Calculated properties

We ran rev-vdW-DF2//r2SCAN+rVV10 on the reaction C3H4F3S* → C3H4F3* + S* at a full inhibitor layer of CF3C2H4SH (bound by CF3C2H4SH → C3H4SF3* + ½ H2; 6.1 per nm²) on bare Cu(111) slab (1.48 nm² cell) (remark: r2SCAN+rVV10 missed its lab check on layers' densities and losses; the products may lie far above their lowest places) and found that its reaction energy to the adsorbed products is 1.24 eV. We ran transition-state theory on r2SCAN+rVV10 on the reaction NiCp2 → Ni(C5H5)* + C5H5* (NiCp2 = bis(cyclopentadienyl)nickel) at a full inhibitor layer of aniline (bound by aniline → C6H6N* + ½ H2; 1.9 per nm²), less one molecule per cell, on bare Ru(0001) slab (1.57 nm² cell, gas at 10 Pa) (remark: not checked against measurements; a higher saddle may lie on the way; from a constrained structure, not a true saddle; with estimated vibrations) and found that its activation energy of the reaction from the adsorbed state, from the local Arrhenius slope at 250 °C is 0.26 eV, its log10 of the attempt frequency for reaction from the adsorbed state in s⁻¹ at 250 °C is 13.7, its log10(k/s⁻¹) from the adsorbed state at 250 °C is 11.2, its log10 of the reverse rate constant in s⁻¹ at 250 °C is 3.8 and its log10 of the probability of reaction per gas-surface collision at 250 °C is 0.0. We ran optB88-vdW//r2SCAN+rVV10 on the reaction Hf(NMe2)4 → C8H23HfN4* + H* (by C-H scission; Hf(NMe2)4 = tetrakis(dimethylamido)hafnium) at a full inhibitor layer of (3-aminopropyl)triethoxysilane (bound by APTES → SiC7H18NO2* + C2H5O*; 1.3 per nm²) on bare W(110) slab (1.48 nm² cell) (remark: not checked against measurements; its electronic state is in doubt; the reference layer relaxed to a lower form) and found that its activation barrier from the adsorbed state is 1.95 eV. We ran transition-state theory on optB88-vdW//r2SCAN+rVV10 on tris(tert-butoxy)(hydroxy)silane adsorbed on a full inhibitor layer of (dimethylamino)trimethylsilane (bound by SiMe3(NMe2) → SiC5H14N* + ½ H2; 2.0 per nm²) on bare Mo(110) slab (1.54 nm² cell, gas at 10 Pa) (remark: not checked against measurements; with estimated vibrations) and found that its log10 of the equilibrium fractional coverage by the intact molecule at 250 °C, ignoring reactions is -7.1. We ran ωB97M-V//r2SCAN+rVV10 on the reaction Hf(NMe2)4 → HfC8H24N4(H)* (in which the surface's O-H bond parts, with what it took from the surface in brackets; Hf(NMe2)4 = tetrakis(dimethylamido)hafnium) at a full inhibitor layer of phenylphosphonic acid (bound by PhPO3H2 + OH* → PC6H5O3* + H* + H2O; 3.3 per nm²) on a-HfO2 with an OH site density of 6.7 sites/nm² (1.19 nm² cell) (remark: not checked against measurements; one patch of a glass that a learned potential made) and found that its transition-state energy relative to the separated reactants is 0.10 eV, its activation barrier from the adsorbed state is 1.28 eV and its ΔE_rxn (separated reactants → adsorbed products) is -0.66 eV. When the reaction Ru(cymene)(chd·H)* + H2 → RuH(cymene)(chd·H)* + H* (with that H on an atom that held the fragment) on amorphous Si3N4 with 4.3 NH2 and 4.3 NH per nm², carrying the product of N-H* + Ru(cymene)(chd) → N-Ru(cymene)(chd·H)* (1.16 nm² cell, gas at 10 Pa) is calculated with transition-state theory on HSE06-D3(BJ)//r2SCAN+rVV10 (remark: not checked against measurements; a lower path may exist; its edge-sharing tetrahedra may be unusually reactive; one patch of a glass that a learned potential made; the reference surface relaxed to a lower form; the slab has a lower form; the surface rearranged as it relaxed; with estimated vibrations), the log10(k/s⁻¹) from the adsorbed state at 250 °C is 2.5. When the reaction [C3H4F3S]* + MoCl5 → Cl* + [C3H4F3S]MoCl4 at a full inhibitor layer of CF3C2H4SH (bound by CF3C2H4SH → C3H4SF3* + ½ H2; 5.6 per nm²), less one molecule per cell, on bare TiN(100) (1.78 nm² cell, gas at 10 Pa) is calculated with transition-state theory on rev-vdW-DF2//r2SCAN+rVV10 (remark: not checked against measurements; from a constrained structure, not a true saddle; its electronic state is in doubt; the top may be a constrained point on the way into the layer; with estimated vibrations), the log10(k/s⁻¹) from the adsorbed state at 400 °C is 0.0. We ran transition-state theory on HSE06-D3(BJ)//r2SCAN+rVV10 on the reaction O-[C3H9Si]* + Ni(dmap)2 → O-Ni(dmap)* + [C3H9Si]dmap (Ni(dmap)2 = bis(1-dimethylamino-2-propoxo)nickel) at a full inhibitor layer of (dimethylamino)trimethylsilane (bound by SiMe3(NMe2) + H* → SiC3H9* + C2H7N; 2.8 per nm²) on a-SiO2 with an OH site density of 4.1 sites/nm² (1.45 nm² cell, gas at 10 Pa) (remark: not checked against measurements; a higher saddle may lie on the way; crowded by its periodic images; one patch of a glass that a learned potential made; the slab has a lower form; with estimated vibrations) and found that its log10(r_net / s⁻¹) per site at 150 °C, competing reactions neglected is -31.0, its log10(r_net / s⁻¹) per site at 250 °C, competing reactions neglected is -26.1 and its log10(r_net / s⁻¹) per site at 350 °C, competing reactions neglected is -22.7.